| Formula | Symmetry | Theory | Formation energy [eV per atom] |
|---|---|---|---|
| Pb3Po2Br2 | C2/m | r²SCAN+rVV10 | -0.6 |